Simulation summary

Calculations on orthorhombic Ir₂CuPtAl₄ (C222, orthorhombic) with PET-OMAD-S (machine-learned potential) yield an atomic volume of 13.7 Å^3/atom.
With r²SCAN, we obtain for cubic CaTiZnGa (F4̄3m, cubic) a net spin moment of 0.34 μB per atom.